## LiO6Si2V pyroxene(001) surface, 9.9 Å thick film
HSE06 results
calculated band gap: 2.58 eV

## Fr2AgSbCl6 (Fm-3m)
r2SCAN results
calculated widest gap near the Fermi level: 1.673 eV
calculated gap between filled and empty levels: 1.673 eV

## AsTaTe(001) surface (No. 71), 6.4 Å thick film
r2SCAN results
remark: doubtful
density of states within about 0.2 eV of the Fermi level: 0.555 states/eV per atom

## NNb3 (No. 62), point defect Ti_Nb (14-fold site), 1 out of 24
HSE06 results
density of states within about 0.4 eV of the Fermi level: 0.378 states/eV per atom

## AuInPd4(100) surface (No. 12), 4.2 Å thick film
MGGAC results
density of states within about 0.2 eV of the Fermi level: 0.700 states/eV per atom

## Ge13Sn (No. 44), point defect Sn_Ge^× (site 6 of 7), 28 atoms/cell
HSE06 results
density of states within about 0.4 eV of the Fermi level: 0.011 states/eV per atom

## PtCuAl3 (P3m1)
r2SCAN results
lattice constant a: 4.202 Å
lattice constant c: 5.033 Å
density: 7.329 g/cm³
mean distance to the nearest neighbour: 2.476 Å
shortest distance between two atoms: 2.445 Å

## MnMoO6Te, 2D sheet
HSE06 results
ionization energy: 7.76 eV

## MgCoF5 (C2/c), neutral F vacancy (site 3 of 3), 28-atom cell
r2SCAN0 results
remark: not the ground state; doubtful
calculated widest gap near the Fermi level: 1.486 eV

## AlGe2MgY (No. 156), point defect Li_Mg, doped with 11.1% lithium
HSE12 results
density of states within about 0.4 eV of the Fermi level: 0.099 states/eV per atom

## O7Si2SrTi (No. 63), point defect In_Ti, 1 out of 4
DSH results
calculated widest gap near the Fermi level: 6.456 eV
calculated gap between filled and empty levels: 6.456 eV
net spin moment of the cell: 1 μB
largest spin moment on one atom: 0.904 μB

## C7Hf2NbTa4 (No. 107)
vdW-DF-cx results
remark: doubtful: it includes the strain energy of another functional's geometry
formation energy: -0.84 eV per atom

## HgMg3S4 (No. 65), point defect As_S (next to 2 Hg and 4 Mg), 1 out of 16
LDA results
calculated gap between filled and empty levels: 0.000 eV

## EuAu2Ge2 (I4/mmm), (100) surface, 6.6 Å film
PET-OMat-S (machine-learned potential) results
surface energy: 0.70 J/m²

## HfNi2Si2(100) surface (No. 129), 7.4 Å thick film
vdW-DF2 results
remark: doubtful: it includes the strain energy of another functional's geometry
surface energy: 1.44 J/m²

## Pt2RhRu5(11-20) surface (No. 156), 4.1 Å thick film
HSE06 results
calculated band gap: 0.00 eV